{"formula": "Al₃PdIr₂Zr₃", "sg": "P6̄2m", "case": "at the lattice parameters of Zr₃Co₂PdAl₃", "xc": "GGA-PBEsol", "near-Fermi-level density of states (DOS, window half-width ≈ 0.2 eV) [states/eV per atom]": 0.398}
{"formula": "Al₄NiTiRu₂", "sg": "P4mm", "xc": "r²SCAN", "formation enthalpy [eV/atom]": -0.65}
{"formula": "Ca₂SeF₂", "sg": "P3̄m1", "xc": "r²SCAN", "bulk modulus B0 [GPa]": 65}
{"formula": "Fe2Pt", "sg": "P-3m1", "xc": "optB86b-vdW", "near-Fermi-level density of states (DOS, window half-width ≈ 0.2 eV) [states/eV per atom]": 1.234, "spin polarization ratio near the Fermi energy [%]": -76.49, "maximum atom-resolved spin moment [μ_B]": 2.797}
{"formula": "C4H16Cl4FeN2", "sg": "P21/c", "case": "at 1 GPa", "xc": "r2SCAN+D3(BJ)", "net magnetic moment μ [μ_B/atom]": 0.15}
{"formula": "Al₃Ta₂", "sg": "C2/m", "xc": "r²SCAN", "formation enthalpy [eV/atom]": -0.27, "experiment": "Al3Ta2 (phase not stated): formation enthalpy -94.6 kJ/mol (298 K, Knudsen effusion mass spectrometry)"}
{"formula": "Y2AuIr", "sg": "Fm-3m", "xc": "PET-MAD-S 1.6 (machine-learned potential)", "formation enthalpy [eV/atom]": -0.88}
{"formula": "Cr₃Sn₂Se₈", "sg": "C2/m", "xc": "M06-SX", "maximum atom-resolved spin moment [μ_B]": 3.369}
{"formula": "SiSe₂", "sg": "Ibam", "case": "+1.5% [100] uniaxial strain", "xc": "r2SCAN+D3(BJ)", "remark": "doubtful: it relaxed to a cell whose proportions differ from the given one's by over 8%", "mh* (harmonic average over directions) [m_e]": 1.320, "E(ε) − E(0) [meV/atom]": 0.091, "σ (uniaxial, tension positive) [GPa]": 0.083}
{"formula": "ZrMn6GaPb5", "sg": "P-6m2", "case": "on the lattice of ZrMn6GaGe5", "xc": "HSE", "near-Fermi-level density of states (DOS, window half-width ≈ 0.4 eV) [states/eV per atom]": 0.343, "spin polarization ratio near the Fermi energy [%]": -31.83, "maximum atom-resolved spin moment [μ_B]": 3.876}
{"formula": "C₁₆H₁₀HgN₄O₂", "sg": "P1̄", "xc": "HSE06+D3", "calculated minimum vertical band gap [eV]": 2.924, "mh* (harmonic average over directions) [m_e]": 1.849}
{"formula": "ferrocene (C₁₀H₁₀Fe)", "sg": "P2₁/c", "case": "at 4 GPa", "xc": "r2SCAN+D3(BJ)", "cell volume per atom [Å3/atom]": 7.4}